First-principles data

Crystal	Symmetry	Functional	Result
LuSnO	P4/nmm	PBEsol	density 9.161 g/cm^3; mean nearest-neighbour distance 2.465 Å; a 3.863 Å; lattice parameter c 7.525 Å; mean distance between the lutetium site and the 4 closest atoms 2.188 Å
Zr₄C₂AsO	R-3m	r2SCAN	density 6.861 g/cm^3; mean nearest-neighbour distance 2.381 Å; a 3.391 Å; lattice parameter c 34.99 Å; mean distance between the arsenic site and the 6 closest atoms 2.734 Å
iridium niobium vanadium oxide (Ir₂NbVO₈)	Pmmm	PBEsol	density 8.520 g/cm^3; mean nearest-neighbour distance 1.962 Å; a 3.067 Å; b-axis lattice constant 6.437 Å; lattice parameter c 6.478 Å
strontium magnesium silver arsenide (Sr₃Mg₂Ag₂As₄)	P-3m1	HSE06	density 4.966 g/cm^3; mean nearest-neighbour distance 2.817 Å; a 4.495 Å; lattice parameter c 15.80 Å; mean distance between the silver site and the 3 closest atoms 2.595 Å